crystal & space group & functional & net magnetic moment per magnetic atom with unconstrained spin directions [Bohr magnetons] \\
\hline
BaLaNiRuO6 & R3, rhombohedral & r2SCAN meta-GGA & 0.00 \\
MnPdF4 (manganese palladium fluoride) & R-3, rhombohedral & r²SCAN+U & 1.17 \\
NaIn4Ru3O14 & C2 & r2SCAN meta-GGA & 0.00 \\
AgFe2OF5 & Pmma, orthorhombic & r²SCAN+U & 0.00 \\
Hg3O2(BF4)I2 & P21/c, monoclinic & r²SCAN+rVV10 & 0.00 \\
Ca2ZnIrO6 (calcium zinc iridium oxide) & P21/c, monoclinic & r2SCAN meta-GGA & 0.00 \\
CuOsO3 & I4122 & r²SCAN+U & 0.00 \\
CaCu3HfTc3O12 & P21/m, monoclinic & r²SCAN+U & 0.33 \\
Cu3FeO3 (copper iron oxide) & Amm2, orthorhombic & r²SCAN+U & 0.00 \\
MnO (manganese(II) oxide) & P42/mnm, tetragonal & r²SCAN+U & 0.00 \\
Ba3RuO6 & P21/c & r2SCAN meta-GGA & 0.00 \\
Ca5Cu6O12 (calcium copper oxide) & P2/c, monoclinic & r²SCAN+U & 0.00 \\
Cu3FeRh4O9 (copper iron rhodium oxide) & P-6m2, hexagonal & r²SCAN+U+rVV10 & 0.00 \\
Ca5V3O13 (calcium vanadium oxide) & P63/m, hexagonal & r2SCAN meta-GGA & 0.00 \\
FeOBr & Pmmn & r²SCAN+U+rVV10 & 0.00 \\
Zn3Mn5O8 & Pmc21 & r²SCAN+U & 0.00 \\
TlWO3 (thallium tungsten oxide) & I41/a, tetragonal & r²SCAN+U & 0.87 \\
BaCuO2 (barium cuprate) & C2, monoclinic & r²SCAN+U+rVV10 & 0.00 \\
BaW2O6 & C2/m & r²SCAN+U & 1.00 \\
LaCuO3 & Pm-3m & r²SCAN+U & 0.00 \\
α-manganese sulfate & - & r²SCAN+U & 0.00 \\
MnS (manganese sulfide) & R-3m, rhombohedral & r²SCAN+rVV10 & 0.00 \\
Mg2Fe2SnRu2O12 & C2/m & r2SCAN meta-GGA & 0.00 \\
Na2FeRh3O7 (sodium iron rhodium oxide) & P63/mmc, hexagonal & r²SCAN+U & 0.00 \\
CuO (cupric oxide) & P42/m, tetragonal & r²SCAN+U & 0.00 \\
MgRu2O6 & P42/mnm & r2SCAN meta-GGA & 0.00 \\
La4Tc3O10(OH)4 & C2, monoclinic & r²SCAN+rVV10 & 0.00 \\
Ba2CaIrO6 & Fm-3m & r2SCAN meta-GGA & 0.00 \\
FeRuTcO6 (iron ruthenium technetium oxide) & C2, monoclinic & r²SCAN+U & 1.67 \\
CuFeRh2O5 & P-6m2 & r²SCAN+U & 0.00 \\
Ba3Fe6O6(AsO3)2(AsO4)2 & P-1, triclinic & r²SCAN+U & 0.00 \\
Li3MnAl2NbO7 & Pca21, orthorhombic & r²SCAN+U & 0.00 \\